Q: What does transition-state theory on r2SCAN+rVV10 give for H2O adsorbed on a full inhibitor layer of CF3COOH (bound by CF3COOH → C2O2F3* + ½ H2; 6.3 per nm²) on clean Ru(0001) surface (1.57 nm² periodic slab, gas held at 10 Pa) (remark: this method missed its lab check on layers' densities and losses)?
A: The log10 of the equilibrium fractional coverage by the intact molecule, ignoring reactions (250 °C) is -0.8.

Task: estimate the transition-state theory on HSE06-D3(BJ)//r2SCAN+rVV10 result for (1,3-cyclohexadiene)(methylcyclopentadienyl)iridium adsorbed on a full inhibitor layer of (dimethylamino)trimethylsilane (bound by SiMe3(NMe2) + H* → SiC3H9* + C2H7N; 2.8 per nm²), less one molecule per cell, on amorphous SiO2 with 4.1 OH per nm² (1.45 nm² cell, gas at 10 Pa) (remark: not checked against measurements; one patch of a glass that a learned potential made; the slab has a lower form; with estimated vibrations).
Answer: log10 of the equilibrium fractional coverage by the intact molecule, ignoring reactions (250 °C) -7.7

Task: estimate the transition-state theory on optB88-vdW//r2SCAN+rVV10 result for dicarbonyl(cyclopentadienyl)cobalt adsorbed on a full inhibitor layer of butanethiol (bound by BuSH → C4H9S* + ½ H2; 6.1 per nm²) on clean Cu(111) surface (1.48 nm² periodic slab, gas held at 10 Pa) (remark: not checked against measurements; with estimated vibrations).
Answer: log10 of the equilibrium fractional coverage by the intact molecule, ignoring reactions (250 °C) -9.0

Q: What does transition-state theory on r2SCAN+rVV10 give for Mo(CO)6 adsorbed on Ge(100)-(2×1), with one H on each dimer atom (1.28 nm² cell, gas at 10 Pa) (remark: not checked against measurements)?
A: The log10 of the equilibrium fractional coverage by the intact molecule, ignoring reactions (250 °C) is -9.2.

Q: What does transition-state theory on r2SCAN+rVV10 give for diethylzinc adsorbed on a full inhibitor layer of butanethiol (bound by BuSH + OH* → C4H9S* + H2O; 3.3 per nm²) on amorphous HfO2 with 6.7 OH/nm² (1.19 nm² periodic slab, gas held at 10 Pa) (remark: not checked against measurements; one patch of a glass that a learned potential made; with estimated vibrations)?
A: The log10 of the equilibrium fractional coverage by the intact molecule, ignoring reactions (250 °C) is -7.6.

Task: estimate the transition-state theory on optB88-vdW//r2SCAN+rVV10 result for diethylzinc adsorbed on a full inhibitor layer of butanethiol (bound by BuSH → C4H9S* + ½ H2; 5.9 per nm²) on clean Mo(110) surface (1.54 nm² periodic slab, gas held at 10 Pa) (remark: not checked against measurements; with estimated vibrations).
Answer: log10 of the equilibrium fractional coverage by the intact molecule, ignoring reactions (250 °C) -8.7

Q: What does transition-state theory on optB88-vdW//r2SCAN+rVV10 give for MoCl5 adsorbed on a full inhibitor layer of FC6H4NH2 (bound by FC6H4NH2 + OH* → C6H5NF* + H2O; 3.6 per nm²), less one molecule per cell, on amorphous Al2O3 with 7.2 OH/nm² (1.11 nm² periodic slab, gas held at 10 Pa) (remark: not checked against measurements; one patch of a glass that a learned potential made; the slab has a lower form; with estimated vibrations)?
A: The log10 of the equilibrium fractional coverage by the intact molecule, ignoring reactions (400 °C) is -6.3.

Task: estimate the transition-state theory on rev-vdW-DF2//r2SCAN+rVV10 result for bis(ethylcyclopentadienyl)ruthenium adsorbed on a full inhibitor layer of (3-aminopropyl)triethoxysilane (bound by APTES → SiC9H22NO3* + H*; 1.7 per nm²) on non-crystalline Si3N4 with 4.3 surface NH2 and 4.3 surface NH per square nanometer (1.16 nm² periodic slab, gas held at 10 Pa) (remark: not checked against measurements; one patch of a glass that a learned potential made; the reference layer relaxed to a lower form; the slab has a lower form; with estimated vibrations).
Answer: log10 of the equilibrium fractional coverage by the intact molecule, ignoring reactions (250 °C) -7.7

Task: estimate the transition-state theory on r2SCAN+rVV10 result for bis(acetylacetonato)dioxomolybdenum adsorbed on a full inhibitor layer of aniline (bound by aniline → C6H6N* + ½ H2; 4.5 per nm²) on bare TiN(100) surface (1.78 nm² periodic slab, gas held at 10 Pa) (remark: not checked against measurements; its electronic state is in doubt; with estimated vibrations).
Answer: log10 of the equilibrium fractional coverage by the intact molecule, ignoring reactions (250 °C) -9.0

Task: estimate the transition-state theory on r2SCAN+rVV10 result for HfCl4 adsorbed on a full inhibitor layer of (dimethylamino)trimethylsilane (bound by SiMe3(NMe2) → SiC3H9* + C2H6N*; 1.2 per nm²) on W(110), with half a layer of O in threefold hollows (2×1) (1.70 nm² cell, gas at 10 Pa) (remark: not checked against measurements; with estimated vibrations).
Answer: log10 of the equilibrium fractional coverage by the intact molecule, ignoring reactions (250 °C) 0.0

Task: estimate the transition-state theory on optB88-vdW//r2SCAN+rVV10 result for bis(ethylcyclopentadienyl)ruthenium adsorbed on a full inhibitor layer of aniline (bound by aniline → C6H6N* + ½ H2; 4.3 per nm²), less one molecule per cell, on bare NiAl(110) surface (0.92 nm² periodic slab, gas held at 10 Pa) (remark: not checked against measurements; crowded by its periodic images; with estimated vibrations).
Answer: log10 of the equilibrium fractional coverage by the intact molecule, ignoring reactions (250 °C) -4.8

Task: estimate the transition-state theory on r2SCAN+rVV10 result for dicarbonyl(methylcyclopentadienyl)(nitrosyl)molybdenum adsorbed on amorphous Ta2O5 with 4.7 OH/nm² (1.27 nm² periodic slab, gas held at 10 Pa) (remark: not checked against measurements; one patch of a glass that a learned potential made; the slab has a lower form).
Answer: log10 of the equilibrium fractional coverage by the intact molecule, ignoring reactions (250 °C) -3.3